DFT results

DFT-r2SCAN predicts that an In atom (neighbours O at 2.10, 2.14, 2.19 and 2.37 Å; nearest metal In at 3.06 Å; 2.04 Å from the defect) with the most spin in its sphere at an O vacancy (charge +1; the missing O was bonded to 3 In; nearest metals In at 2.0 Å, In at 2.3 Å, In at 2.4 Å, Ga at 3.3 Å and Ga at 3.7 Å) in low-density a-InGaZnO₄ model with ρ = 4.75 g·cm⁻³ (remark: not checked against measurements; a learned potential made the glass; this method's Ga and In couplings were 30 to 70% too small in two measured radicals; the isotropic part lacks core polarization; this form is never the stable one in HSE06) has an A_iso(¹¹⁵In) of 3864 MHz, an A_min(¹¹⁵In) (hyperfine principal value of smallest magnitude) of 3802 MHz, a middle eigenvalue of the In-115 hyperfine matrix (ordered by magnitude) of 3808 MHz and a principal hyperfine parameter Aii of ¹¹⁵In (largest in magnitude) of 3984 MHz.